Simulation summary

L11-ordered CuAu by MACE-MPA-0 (machine-learned potential) -> relative energy vs. the I41/amd polymorph 53.54 meV per atom
Ni$_2$CuIn intermetallic [No. 139] by N12 -> mean density of states in a window of roughly ±0.2 eV centred on E$_F$ 0.344 states/eV per atom, mean Fermi velocity ⟨v$_F$⟩ 7.057 10⁵ m/s, direction-averaged Drude plasma frequency 6.168 eV, ħω_p,ab 5.335 eV, Drude plasma energy ħω_p along the c axis 7.563 eV, product of resistivity and electron mean free path, averaged over directions 9.883 10⁻¹⁶ Ω m²